Calculated properties

We ran DFT-r2SCAN on Ga2MgPd4Sc (P4/mmm, #123) and found that its maximum ρλ over the transport axes is 10.9 ×10⁻¹⁶ Ω m².